Computed values

## CsLiGa2Te2Se2 [No. 12]
r²SCAN+rVV10 results
magnetization M: 0.00 μ_B/atom

## Ti2MnAl [No. 51]
DFT-r2SCAN results
atomic volume: 14.5 Å³/atom

## Zr(CO3)(OH)2 [No. 4]
r²SCAN+rVV10 results
magnetization M: 0.00 μ_B/atom

## Mg27Cd8SnTe36 (111) [No. 115]
DFT-r2SCAN results
specific surface energy: 0.45 J m⁻²